formula	theory	remark	adsorption energy referenced to the isolated gas-phase atom (negative if bound) [eV]
single Ru adatom on Rh(111) covered by one pseudomorphic Co layer	r2SCAN+rVV10	this method missed its lab check on metal adatoms; it's partly embedded in the top layer; functionals disagree on its spin; the added element's arrangement is assumed	-5.290
a single Cu adatom on Ir(100)	DFT-PBEsol	the same calculation in r2SCAN+rVV10 missed its lab check on metal adatoms	-4.354
adsorbed W monomer on clean NiSi(010) (Miller indices referred to the Pnma cell with shortest edge b)	RPBE	the same calculation in r2SCAN+rVV10 missed its lab check on metal adatoms; the thin slab distorts; the surface is metastable, as it has a lower form	-6.327
tungsten adatom on gold (111)	DFT-PBEsol	the same calculation in r2SCAN+rVV10 missed its lab check on metal adatoms; the adatom is metastable, as it's lower once it enters or rearranges the surface	-3.629
chlorine adatom on titanium (0001)	r2SCAN+rVV10	not checked against measurements	-5.209
Mn monomer on monolayer WSe₂	rev-vdW-DF2	the same calculation in r2SCAN+rVV10 missed its lab check on metal adatoms	-0.453
one adsorbed Cu atom on a (110)-oriented W substrate compressed by 3% along both in-plane directions	r2SCAN+rVV10	this method missed its lab check on metal adatoms	-3.857
isolated Rh adatom on H-passivated Si(111) with one H per top-layer Si atom	HSE06+D3(BJ)//r2SCAN+rVV10	the same calculation in r2SCAN+rVV10 missed its lab check on metal adatoms; it lies within the top layers, so is no ordinary adatom; may depend on the cell and k-mesh	-4.052
fluorine adatom on copper (100)	RPBE	not checked against measurements	-3.769
lone Mo adatom on the Cr-alloyed Ru(0001) surface, with Cr in 25% of top-layer sites	RPBE	the same calculation in r2SCAN+rVV10 missed its lab check on metal adatoms; the added element's arrangement is assumed	-4.930
isolated Rh atom on Mo(110) with a (2×1) O superstructure (1/2 ML, triply coordinated hollow sites)	RPBE	the same calculation in r2SCAN+rVV10 missed its lab check on metal adatoms; the adatom is metastable, as it's lower once it enters or rearranges the surface	-4.128
a single Ti adatom on graphene	rev-vdW-DF2	the same calculation in r2SCAN+rVV10 missed its lab check on metal adatoms	-1.779
Cu monomer on monolayer MoS₂	r2SCAN+rVV10	this method missed its lab check on metal adatoms	-1.780
a single Mo adatom on Co(0001) with W in a quarter of its top layer	RPBE	the same calculation in r2SCAN+rVV10 missed its lab check on metal adatoms; the added element's arrangement is assumed	-4.258
molybdenum adatom on aluminum (100)	DFT-PBEsol	the same calculation in r2SCAN+rVV10 missed its lab check on metal adatoms; the adatom is metastable, as it's lower once it enters or rearranges the surface; functionals disagree on its spin	-4.683
lone Ta ad-atom directly on AlN(10-10), with no layer in between	rev-vdW-DF2	the same calculation in r2SCAN+rVV10 missed its lab check on metal adatoms	-4.809
lone Ge ad-atom directly on TiN(100), with no layer in between	r2SCAN+rVV10	not checked against measurements; the program warned about an electronic state	-3.616
single Co adatom on Ta(110) covered by one pseudomorphic Ru layer	RPBE	the same calculation in r2SCAN+rVV10 missed its lab check on metal adatoms; it's partly embedded in the top layer; functionals disagree on its spin; the clean slab's structure differs between functionals; the added element's arrangement is assumed	-3.977
lone Pt ad-atom directly on GaN(10-10), with no layer in between	rev-vdW-DF2	the same calculation in r2SCAN+rVV10 missed its lab check on metal adatoms	-4.038
lone Cu ad-atom directly on TaC(100), with no layer in between	RPBE	the same calculation in r2SCAN+rVV10 missed its lab check on metal adatoms	-1.754